Computed values

At the SCAN+rVV10 level, CaPtGe (space group Imm2) shows a density of states within about 0.2 eV of the Fermi level of 0.357 states/eV per atom. At the TM level, Se at the P position (SeP) (site 3 of 6) in orthorhombic AsGa4In3P6 (space group Imm2) (substituted fraction x = 1/12) (remark: doubtful: it includes the strain energy of another functional's geometry) shows a substitution energy of 0.57 eV.